{"compound": "ZnTe", "system": "Mg atom occupying a Zn lattice site (Mg(Zn)), neutral", "method": "r²SCAN", "d_Mg–Te (4 nearest Te) [Å]": 2.76, "k_stretch(Mg–Te) for the 4 nearest Te atoms [eV/Å²]": 3.8}